Calculated properties

We ran transition-state theory on r2SCAN+rVV10 on the etch step (*O)3SiCl + HF(g) → (*O)2SiClF + *OH (HF breaking the Si-O back bond) on amorphous SiO$_2$ with a surface OH density of 4.1 nm⁻² (surface Si with pre-reaction bonds to O of 1.61, 1.63 and 1.64 Å and to Cl of 2.01 Å, of which the 1.64 Å one breaks, lateral cell area 1.45 nm²) (remark: this method missed its lab check on barriers; one patch of a glass that a learned potential made; one site of one small amorphous model; the surface is metastable, as it has a lower form) and found that its log10(r/s⁻¹) for barrier crossing per vacant site from the gas at 1 Torr and 250 °C is -3.6, its log10(r/s⁻¹) for barrier crossing per vacant site from the gas at 1 Torr and 600 °C is -1.1, its log10 of the elementary-step rate constant in s⁻¹ from the adsorbed state at T = 25 °C is -8.8, its log10 of the elementary-step rate constant in s⁻¹ from the adsorbed state at T = 250 °C is 0.2 and its log10 of the elementary-step rate constant in s⁻¹ from the adsorbed state at T = 600 °C is 5.0.
When the reaction GeH4(g) → GeH3* + H* (dissociative adsorption) at two bonded surface atoms (bare Si and bare Si) on H-terminated Si(110) except at the reaction site (cell cross-section 1.25 nm² parallel to the surface) is calculated with transition-state theory on HSE06-D3(BJ)//r2SCAN+rVV10 with a ωB97M-V cluster correction (remark: r2SCAN+rVV10 missed its lab check on barriers), the log10(rate/s⁻¹) per free site from the gas at 1 Torr, 400 °C is 1.3, the log10(rate/s⁻¹) per free site from the gas at 1 Torr, 600 °C is 1.7, the log10(rate/s⁻¹) per free site from the gas at 1 Torr, 800 °C is 2.0, the log10(rate/s⁻¹) per free site from the gas at 1 Torr, 1000 °C is 2.2, the log10 k$_{ads}$→TS (k in s⁻¹) at 400 °C is 8.2 and the log10 k$_{ads}$→TS (k in s⁻¹) at 600 °C is 9.1.
When the reaction SiH3Cl(g) → SiH2Cl* + H* (dissociative adsorption) at neighbouring atoms of two dimers in one row (bare Ge and bare Ge) on clean Si(001)-2x1 (cell cross-section 2.36 nm² parallel to the surface) is calculated with transition-state theory on rev-vdW-DF2//r2SCAN+rVV10 (remark: r2SCAN+rVV10 missed its lab check on barriers; a state with two lone dangling bonds may have a lower, spin-polarized form), the log10(rate/s⁻¹) per free site from the gas at 1 Torr, 400 °C is 0.2, the log10(rate/s⁻¹) per free site from the gas at 1 Torr, 600 °C is 0.6, the log10(rate/s⁻¹) per free site from the gas at 1 Torr, 800 °C is 0.9, the log10(rate/s⁻¹) per free site from the gas at 1 Torr, 1000 °C is 1.1, the log10 k$_{ads}$→TS (k in s⁻¹) at 400 °C is 8.1 and the log10 k$_{ads}$→TS (k in s⁻¹) at 600 °C is 8.9.
We ran transition-state theory on ωB97M-V//r2SCAN+rVV10 on the reaction N-SiCl3* + N2H4 → N-SiCl2(NHNH2)* + HCl (co-reactant's ligand exchange; following N-H* + SiCl4 → N-SiCl3* + HCl; the grafted Si is bonded to one NH of the surface) on β-Si$_3$N$_4$(0001) bearing 6.0 NH$_2$ groups and 6.0 NH groups per nm² (cell cross-section 1.50 nm² parallel to the surface) (remark: r2SCAN+rVV10 missed its lab check on barriers; the products lie above the transition state) and found that its log10(rate/s⁻¹) per free site from the gas at 1 Torr, 100 °C is -1.8, its log10(rate/s⁻¹) per free site from the gas at 1 Torr, 200 °C is -1.2, its log10(rate/s⁻¹) per free site from the gas at 1 Torr, 300 °C is -0.9, its log10(rate/s⁻¹) per free site from the gas at 1 Torr, 400 °C is -0.6, its log10 k$_{ads}$→TS (k in s⁻¹) at 100 °C is 4.3 and its log10 k$_{ads}$→TS (k in s⁻¹) at 200 °C is 6.2.
We ran transition-state theory on RPBE//r2SCAN+rVV10 on the etch step NF3(g) → 2 F (each on 1 Hf) + NF (on 1 O) (NF3 breaking its N-F bond) on clean amorphous HfO$_2$ surface (simulation cell with a 1.19 nm² cross-section parallel to the surface) (remark: not checked against measurements; one patch of a glass that a learned potential made) and found that its log10(rate/s⁻¹) per free site, from the gas at 1 Torr and 25 °C is -3.3, its log10(rate/s⁻¹) per free site, from the gas at 1 Torr and 250 °C is -1.2 and its log10(rate/s⁻¹) per free site, from the gas at 1 Torr and 600 °C is 0.1.
We ran transition-state theory on rev-vdW-DF2//r2SCAN+rVV10 on the ligand transfer F* + SnCl4 → Cl* + SnFCl3, which hands Cl to a top Ga atom (originally bonded to 3 F and 2 O) on fluorinated β-Ga2O3(010), with 11.6 F per nm² (1.37 nm² cell) (remark: r2SCAN+rVV10 missed its lab check on barriers; a higher saddle may lie on the way; a lower path may exist; the barrier may be largely the molecule's release from another site; the products lie above the transition state; the surface is metastable, as it has a lower form) and found that its log10(rate/s⁻¹) per free site, from the gas at 1 Torr and 150 °C is 4.4, its log10(rate/s⁻¹) per free site, from the gas at 1 Torr and 250 °C is 3.6, its log10(rate/s⁻¹) per free site, from the gas at 1 Torr and 350 °C is 3.1, its log10 k$_{ads}$→TS (s⁻¹) at 150 °C, adsorbed state as reactant is 5.1, its log10 k$_{ads}$→TS (s⁻¹) at 250 °C, adsorbed state as reactant is 6.6 and its log10 k$_{ads}$→TS (s⁻¹) at 350 °C, adsorbed state as reactant is 7.6.
We ran transition-state theory on HSE06-D3(BJ)//r2SCAN+rVV10 on the ligand transfer Cl* + HCOOH → HCOO* + HCl, which hands HCOO to a top Co atom (originally bonded to 5 Cl) on CoCl$_2$(10$\bar{1}$4) (simulation cell with a 1.49 nm² cross-section parallel to the surface) (remark: r2SCAN+rVV10 missed its lab check on barriers; the products lie above the transition state) and found that its log10(rate/s⁻¹) per free site, from the gas at 1 Torr and 150 °C is -1.8, its log10(rate/s⁻¹) per free site, from the gas at 1 Torr and 250 °C is -1.3, its log10(rate/s⁻¹) per free site, from the gas at 1 Torr and 350 °C is -0.9, its log10 k$_{ads}$→TS (s⁻¹) at 150 °C, adsorbed state as reactant is 0.8, its log10 k$_{ads}$→TS (s⁻¹) at 250 °C, adsorbed state as reactant is 3.0 and its log10 k$_{ads}$→TS (s⁻¹) at 350 °C, adsorbed state as reactant is 4.5.
When the reaction Si2H6(g) → SiH3* + SiH3* (dissociative adsorption) at the two atoms of one dimer (bare Si and bare Si) on otherwise H-covered Si0.75Ge0.25(001)-2×1 (2.41 nm² cell) is calculated with transition-state theory on RPBE//r2SCAN+rVV10 (remark: r2SCAN+rVV10 missed its lab check on barriers; one random arrangement of the alloy), the log10(rate/s⁻¹) per free site from the gas at 1 Torr, 400 °C is -5.2, the log10(rate/s⁻¹) per free site from the gas at 1 Torr, 600 °C is -3.6, the log10(rate/s⁻¹) per free site from the gas at 1 Torr, 800 °C is -2.6 and the log10(rate/s⁻¹) per free site from the gas at 1 Torr, 1000 °C is -1.8.
When the etch step CH3F(g) → CH3 (on 3 Ti) + F (on 3 Ti) (CH3F breaking its C-F bond) on (0001)-oriented titanium with a clean surface (simulation cell with a 1.19 nm² cross-section parallel to the surface) is calculated with transition-state theory on rev-vdW-DF2//r2SCAN+rVV10 (remark: not checked against measurements; its electronic state is in doubt; r2SCAN+rVV10's magnetism here may be an artefact), the log10(rate/s⁻¹) per free site, from the gas at 1 Torr and 600 °C is 4.7, the log10 k$_{ads}$→TS (s⁻¹) at 25 °C, adsorbed state as reactant is 9.6, the log10 k$_{ads}$→TS (s⁻¹) at 250 °C, adsorbed state as reactant is 11.1 and the log10 k$_{ads}$→TS (s⁻¹) at 600 °C, adsorbed state as reactant is 11.9.
We ran transition-state theory on RPBE//r2SCAN+rVV10 on the reaction Al(CH3)3(g) + H* → Al(CH3)2* + CH4(g) (exchange with a surface group; the two bonds swap partners) at a surface C atom on hydrogen-covered (000$\bar{1}$) surface of 4H-SiC (calculated in a cell of 0.98 square nanometers) (remark: not checked against measurements) and found that its log10(r/s⁻¹) per free site from the gas at 1 Torr and 1100 °C is -7.9, its log10(r/s⁻¹) per free site from the gas at 1 Torr and 1350 °C is -6.7 and its log10(r/s⁻¹) per free site from the gas at 1 Torr and 1600 °C is -5.7.
When the etch step COF2(g) → COF (on 1 Ge) + F (on 1 Ge) (COF2 breaking its C-F bond) on unpassivated (100) surface of germanium with p(2×2)-ordered asymmetric dimers (computational cell spanning 1.28 nm² in the surface plane) is calculated with transition-state theory on HSE06-D3(BJ)//r2SCAN+rVV10 (remark: not checked against measurements), the log10(r/s⁻¹) for barrier crossing per vacant site from the gas at 1 Torr and 25 °C is -0.9, the log10(r/s⁻¹) for barrier crossing per vacant site from the gas at 1 Torr and 250 °C is -0.4, the log10(r/s⁻¹) for barrier crossing per vacant site from the gas at 1 Torr and 600 °C is 0.0, the log10 of the elementary-step rate constant in s⁻¹ from the adsorbed state at T = 25 °C is 6.2, the log10 of the elementary-step rate constant in s⁻¹ from the adsorbed state at T = 250 °C is 9.0 and the log10 of the elementary-step rate constant in s⁻¹ from the adsorbed state at T = 600 °C is 10.5.
We ran transition-state theory on r2SCAN+rVV10 on the ligand transfer O* + COCl2 → O-COCl* + Cl*, which hands Cl to a top Al atom (originally bonded to 3 O) on Al$_2$O$_3$(0001) (α phase, bare surface) (simulation cell with a 1.37 nm² cross-section parallel to the surface) (remark: not checked against measurements; the barrier may be largely the molecule's release from another site) and found that its log10(rate/s⁻¹) per free site, from the gas at 1 Torr and 150 °C is 3.9, its log10(rate/s⁻¹) per free site, from the gas at 1 Torr and 250 °C is 3.4, its log10(rate/s⁻¹) per free site, from the gas at 1 Torr and 350 °C is 3.0, its log10 k$_{ads}$→TS (s⁻¹) at 150 °C, adsorbed state as reactant is 4.7, its log10 k$_{ads}$→TS (s⁻¹) at 250 °C, adsorbed state as reactant is 6.2 and its log10 k$_{ads}$→TS (s⁻¹) at 350 °C, adsorbed state as reactant is 7.2.
We ran transition-state theory on RPBE//r2SCAN+rVV10 on the reaction PH3(g) + H* → PH2* + H2(g) (exchange with a surface group; the two bonds swap partners) at a surface Si atom on H-passivated Si(001)-(2×1) with one P atom immediately below the reaction site (cell cross-section 2.36 nm² parallel to the surface) (remark: not checked against measurements) and found that its log10(rate/s⁻¹) per free site from the gas at 1 Torr, 400 °C is -11.0, its log10(rate/s⁻¹) per free site from the gas at 1 Torr, 600 °C is -7.6, its log10(rate/s⁻¹) per free site from the gas at 1 Torr, 800 °C is -5.4 and its log10(rate/s⁻¹) per free site from the gas at 1 Torr, 1000 °C is -3.8.